First-principles data

[HSE06] Ge-I, Fe interstitial, at the measured lattice, charge +1, spin 3/2, about C3v symmetry, nucleus: Ge with 4 Ge at 2.45 to 2.52 Å and 1 Fe at 2.52 Å, 2.52 Å from the atom with the most spin, mean of 3 alike (remark: the isotropic part lacks core polarization): isotropic ⁷³Ge hyperfine constant = -1.06 MHz, ⁷³Ge axial hyperfine parameter b (defined by A∥ = a + 2b) = 0.46 MHz
[PBEsol on HSE06 geometries] α-quartz O2Si (P3221), defect pair of a P-for-Si substitution and a Sn-for-Si substitution, charge 0, spin 1/2, about C1 symmetry, nucleus: O with 1 Si at 1.59 Å and 1 Sn at 1.97 Å, 1.97 Å from the atom with the most spin: isotropic ¹⁷O hyperfine constant A_iso = -57.6 MHz, ¹⁷O anisotropic hfi parameter (A∥ − a)/2 = -4.67 MHz, ¹⁷O C_Q = -5.21 MHz, net unpaired spin inside the atomic Voronoi polyhedron = 0.034 electrons
[rev-vdW-DF2] GaN(10-10), with one NH2 on each top Ga and one H on each top N, band of the bend of NH bonded to three Ga (12 modes per cell), 1.0 nm² cell (remark: not checked against measurements): I_IR per cell (E ⊥ surface) = 0.6 km/mol
[HSE06 on r2SCAN geometries] amorphous In-Ga-Zn oxide (In:Ga:Zn = 5:1:6), Ga atom (bonded to 4 O at 1.83 to 1.90 Å), defect-free, quenched sample 5 (remark: such values missed their lab check; a learned potential made the glass): C_Q(⁷¹Ga) = -11.0 MHz